Calculated properties

At the HISS level, the (110) surface of Ti6N5 in C2/m (4.3 Å film) shows a DOS within ~0.2 eV of E_F of 0.580 states/eV per atom.